Computed values

compound  space group  functional  remark  result
Al4SnSb  P4/mmm  LDA  -  calculated band gap Eg 0.00 eV
Ba2RuGaO6  Fm-3m  LDA  not the ground state  magnetic moment 0.24 μ_B/atom